We ran DFT (r2SCAN) on the Si_2O≡Si• dangling bond with added CH3, near the HfO2/Si(001) interface (in the silicon, 0.5 Å away from interface 1 with HfO2, top (001) face) (remark: one site in one model; the site was built around H, so may be tight; a lower structure may be missing; not checked against measurements) and found that its passivation reaction energy (negative if exothermic) exchanging atoms with graphite and H2 molecules (Fermi level at mid-gap of Si) is -1.72 eV and its passivation reaction energy (negative if exothermic) from CH4, releasing 1/2 H2 (Fermi level at mid-gap of Si) is -0.48 eV.